Simulation summary

crystal; symmetry; case; theory; remark; result
stannite-type CdCu2SiTe4; -; Ga substituting for Cu (Ga_{Cu}), 1 in 8; r²SCAN+D3(BJ); doubtful; "total magnetization of the cell 0.370 μB; largest atomic spin magnetic moment 0.077 μB"
Rh-Pd-In compound RhPd2In4; I4/mmm, No. 139; neutral Rh-on-In antisite (Rh_{In}), 28-atom cell, from the pure elements; r²SCAN+SOC; doubtful: it includes the strain energy of another functional's geometry; formation enthalpy 0.70 eV
Hf3WSc2YN8; C2/m, No. 12; -; vdW-DF-C09; -; near-Fermi-level density of states (DOS, window half-width ≈ 0.4 eV) 0.295 states/eV per atom
Ga4AlN3P2; C2; (100) surface, 7.7 Å film; vdW-DF3-opt2; doubtful: it includes the strain energy of another functional's geometry; E_surf 1.77 J/m²